AcAsO3 (P21/m) | r²SCAN shifted to the HSE06 gap | 589 nm refractive index for polarization 10° off the c-axis: 2.03 | refractive index along the b axis at 589 nm: 2.08 | refractive index for 589 nm light polarised at an angle of 26° to the a-axis: 2.09
IrInGa (P-62m) | r²SCAN | main component Vzz of the EFG tensor at In: -2.42 ×10²¹ V/m² | η of the EFG at In: 0.91 | In quadrupolar coupling constant CQ (absolute value): 45.2 MHz | max. NQR freq. (In): 7.01 MHz | main component Vzz of the EFG tensor at Ga: -4.28 ×10²¹ V/m² | η of the EFG at Ga: 0.06
Ba3TeS2 (P-3m1) | r²SCAN+rVV10 | S 3p PDOS per atom integrated over occupied states: 5.5 | normalized first moment of the occupied S 3p projected density of states about the VBM: -1.52 eV
C34H28O2 (P-1) | r²SCAN+rVV10 | E_form: -0.05 eV/atom